Computed values

- bare Si(100) slab with p(2×2) dimer buckling, C atom (bonded to 2 H, N and C; C-N 1.49 Å, C-C 1.52 Å; one of 2 alike) of intact adsorbed Zr(NEtMe)4, at a coverage of 0.42/nm²: HSE06 ΔSCF on r²SCAN+rVV10 geometries (remark: its lab check passed, but had no case like this; partly dissociated, with a bond stretched by over 18%) core-level C 1s binding energy (from the vacuum level of the adsorbate-free surface, calibrated to one measured line) 290.91 eV
- Si0.5Ge0.5(100)(2×1) with two Cl per dimer (one on each atom), etch step (*Si)GeCl3 + *Ge-Cl → *Si + *Ge + GeCl4(g) (GeCl4 leaving, with a neighbour's Cl; once the site has reacted with 2 Cl2), at the Ge that starts bonded to Cl at 2.18, Cl at 2.18, Cl at 2.19, Cl at 2.78 and Si at 2.53 Å, whose 2.53 Å bond breaks, 1.22 nm² cell: r²SCAN+rVV10 (remark: includes the strain of a crowded layer; one random arrangement of the alloy; the saddle covers only a later part of the step) zero-point correction to the activation barrier (from the start of the path) -0.01 eV
- hydroxylated (101) face of α-cristobalite SiO2 with 4.9 OH nm⁻² present as single silanols, band of the O-H stretch of hydrogen-bonded OH bonded to Si (one mode per cell) at the reacting site after the step O-HfCl3* + O → O-HfOCl2* + Cl (earlier: HfCl4 binds at O-H and loses Cl as HCl), cell covering 1.6 square nanometres: PBEsol (remark: the product may have lower forms) mean length of the stretching bonds 1.013 Å
- amorphous InGaZnO4 (cooled at 270 K/ps), In atom (neighbours O at 2.07, 2.12, 2.17, 2.18 and 2.20 Å; nearest metal In at 3.29 Å; 6.44 Å from the defect) at an O vacancy holding one H (charge 0; as H on metal; the missing O was bonded to 2 In and 1 Zn; nearest metals In at 2.0 Å, Zn at 2.1 Å, In at 2.6 Å, Ga at 3.2 Å and Ga at 3.3 Å): r2SCAN (remark: a learned potential made the glass; it may ionize in a larger cell; this form is never the stable one in HSE06) net s spin on the atom (in its PAW sphere) 0.009 electrons, net p spin on the atom (in its PAW sphere) 0.002 electrons, net d spin on the atom (in its PAW sphere) 0.000 electrons
- Ho-doped monoclinic ZrO2 (P21/c) with Ho on 12.5% of cation sites and charge-compensating vacancies on 3.12% of O sites, unstressed, disorder represented by a single Zr28Ho4O62 quasirandom cell: r²SCAN+rVV10 monoclinic angle 98.9 degrees, volume per cation site 35.69 Å³
- clean (110) surface of tungsten, C atom (bonded to 3 H and N; one of 6 alike) of intact adsorbed SiH(NMe2)3, at a coverage of 0.88/nm²: r²SCAN ΔSCF on r²SCAN+rVV10 geometries (remark: its lab check passed, but had no case like this; at best metastable, as a reacted form is lower) core-level C 1s binding energy (from the Fermi level, calibrated to one measured line) 285.65 eV
- initially bare CoSi2(111), ending in a Si-Co-Si trilayer, after adsorbing 0.9 S per nm², 1.10 nm² cell: RPBE//r²SCAN+rVV10 work function 5.13 eV, change in work function from the unmodified surface 0.08 eV
- B atom occupying an Ru site in amorphous Ru46W28N26, arithmetic mean over sites: RPBE on r²SCAN geometries (remark: not checked against measurements; a learned potential made the glass; some hops differ from the host atom's; only 1 site gave a value; sites were chosen for an easy hop of the host's atom) binding energy to a neighbouring Ru vacancy (positive if they attract) -0.04 eV
- adsorbed RuCl2(CO)3 on Ru(0001) with preadsorbed NH at 7.9 per nm², 1.02 nm² of surface per periodic cell: rev-vdW-DF2 (remark: this method missed its lab check on clean surfaces; the layer rearranges into a higher form than its reference, and a lower one may exist; an adsorbed state may be short-lived; it may split as it lands) change in adsorption energy from the clean surface (positive if weaker) 1.41 eV
- reaction Pt(MeCp)(CH3)3(g) + (CH3)3CNH2(g) → Pt(s) + CH3C(CH2)NH2(g) + 5 C2H4(g): ωB97M-V with measured sublimation enthalpies (remark: this method missed its lab check) reaction enthalpy at 298 K 1.84 eV
- reaction Rh(C2H4)2(Cp)* → Rh(C2H4)2* + (Cp)* on Rh(100): harmonic transition-state theory on r²SCAN+rVV10//rev-vdW-DF2 (remark: the same calculation in rev-vdW-DF2 missed its lab check on barriers; the barrier may be too low, as DFT didn't follow the whole path) log10 of the backward rate constant in s⁻¹ (300 °C, per site at unit coverages) -1.0, log10 of the reaction probability per collision from the gas (300 °C) 0.0
- cubic Y2O3 (space group Ia-3), Ca at the Y position next to Hf at the Y position, charge-state-specific ground-state geometry: HSEsol (remark: the supercell may bias an open shell's anisotropy; unreliable, as a carrier is only weakly bound; not checked against measurements) lowest principal value of the elastic dipole (positive if it expands the crystal) (charge -1, Fermi level at the valence band top) -4.1 eV, middle principal value of the elastic dipole (positive if it expands the crystal) (charge -1, Fermi level at the valence band top) -3.4 eV, highest principal value of the elastic dipole (positive if it expands the crystal) (charge -1, Fermi level at the valence band top) -0.6 eV
- a-In-Zn-O (cation ratio In:Zn = 5:1), O atom (neighbours Zn at 2.01 Å (which has 3 O), In at 2.05 Å (6 O), Zn at 2.09 Å (4 O), In at 2.18 Å (6 O); 2.76 Å from the defect) at an O vacancy (charge 0; the missing O was bonded to 1 In and 2 Zn; nearest metals Zn at 1.6 Å, Zn at 1.6 Å, In at 1.8 Å, In at 3.1 Å and In at 3.6 Å): r2SCAN (remark: not checked against measurements; a learned potential made the glass; with the core hole its sign may differ) initial-state O 1s binding-energy shift (relative to its element's mean in the defect-free film) -0.06 eV, initial-state O 1s binding-energy shift (relative to the same atom without the defect) 0.21 eV
- ordered GeSe0.75S0.25 (space group P-1), In at the Ge position, ordered alloy, host site 2i (neighbors: 1 × S, 2 × Se, ⟨d⟩ = 2.53 Å): HSE06 (remark: not checked against measurements) highest stable charge 1 e, lowest stable charge -1 e
- substrate-free Hf0.5Zr0.5O2 film 6 cation layers thick, cut parallel to the (101) plane of the tetragonal P42/nmc crystal, 3.6 × 3.6 × 5.2 Å cell for indexing, Hf and Zr alternating by plane, bare, 1 Ba replacing Hf and 1 V_O per 45 Å² cell, dopants in the middle layers of the film: r²SCAN+rVV10 (remark: not checked against measurements; includes the doped film's leaving its phase) solution energy (taking up rock-salt BaO and giving off monoclinic HfO2) 0.300 eV per Ba, magnitude of the change on doping in the vacuum-level step 0.37 eV
- CaF2 (space group Fm-3m), N migration by the interstitial mechanism, path: the lowest for long-range travel, charge -1: PBEsol (remark: a rival form or path lies close; the supercell may bias an open shell's anisotropy; not checked against measurements) slope of the migration barrier with tensile biaxial strain in the (001) plane (minimum over orientations) -53 meV/%, slope of the migration barrier with tensile biaxial strain in the (001) plane (maximum over orientations) -40 meV/%, slope of the migration barrier with tensile strain under uniaxial stress along [110] (minimum over orientations) -28 meV/%, slope of the migration barrier with tensile strain under uniaxial stress along [110] (maximum over orientations) 4 meV/%